First-principles data

r²SCAN+rVV10 run on pristine ruthenium (0001) substrate, Ta atom (in C8H24N4Ta; bonded to 4 N, and to Ru of the surface) of reacted Ta(NMe2)5 (split into C8H24N4Ta (on Ru) and C2H6N (on Ru)), adsorbate coverage of 0.99 per nm² (remark: other products may be lower) finished: min. Ta-N bond distance = 2.05 Å, d_max(Ta–N) = 2.32 Å, Ta–Ru bond length to the surface = 2.55 Å, z coordinate relative to the highest non-hydrogen atom of the slab without adsorbate = 2.4 Å
CCSD(T)//ωB97X-D3(BJ) run on gas-phase dissociation SiH3(iBu) → SiH2(iBu) + H (remark: not checked against measurements) finished: bond strength (BDE, 0 K) = 3.92 eV
RPBE//rev-vdW-DF2 run on CH3C(CH)O* + O* -> CH3C(C)O* + OH* on Co (0001) finished: activation barrier from reactants adsorbed at infinite separation = 1.32 eV
ωB97M-V//ωB97X-D3(BJ) run on gas-phase dissociative ionization e⁻ + Sn(nBu)Cl2 → Sn(nBu)Cl⁺ + Cl + 2 e⁻ (remark: not checked against measurements) finished: thermochemical threshold E_th(0 K) = 10.50 eV
r²SCAN+rVV10 run on amorphous Si28B24N54C8H10 cell representing SiBCN with 8 at.% H, one CO molecule, in the ring of 3 Si, 4 B, 1 C and 6 N atoms forming one cell's bottleneck, centered 1.56 Å from the closest atom of the undeformed glass, with a closest contact of 1.86 Å between O and H (remark: the glass is a bond-switching model; for the intact gas, which may also react with the glass) finished: diffusion jump length λ = 4.8 Å, net displacement of the most displaced host atom in the barrier-crossing event = 0.8 Å, E_m of that single hop from its higher-energy site (coarser settings) = 0.20 eV, ΔE‡ for that one hop from the deeper to the shallower site (coarser settings) = 2.09 eV
r²SCAN+rVV10//rev-vdW-DF2 run on CH3C(CH2)N* + O* -> CH3C(CH)N* + OH* on Mo (111) (remark: the same calculation in rev-vdW-DF2 missed its lab check) finished: activation barrier from reactants adsorbed at infinite separation = 0.91 eV
ωB97M-V/SMD//B3LYP-D4 run on the first intermediate in the aqueous cleavage of the B-N bond of B(NH2)(OH)-NHB(NH2)2 (a cluster model of boron nitride) by F⁻, 3 further explicit waters, etchant at 1 mol/L, associative path; at this point: adduct finished: Wiberg bond index of the B–N bond to the leaving group = 0.81, IAO charge on the central B atom = 0.85 e, IAO partial charge of the leaving nitrogen atom = -0.89 e, Wiberg bond order of the new B–F bond = 0.64
r²SCAN+rVV10 run on initially clean anatase TiO2(101) after adsorption of 7.8 HCl/nm², 1.16 nm² surface cell (remark: from a provisional projection) finished: mean ICOHP of the intact Ti–O back bonds before modification, for surface Ti bonded to 1 Cl of the added atoms = -4.78 eV, ⟨ICOHP⟩ of intact Ti–O backbonds, after modification, surface Ti with 1 added Cl = -4.04 eV